Mn3C (Pnma): theory against experiment

Thermal expansion at 300 K. Calculations give 11.8 10⁻⁶/K with r²SCAN. Experiment gives 7 10⁻⁶/K.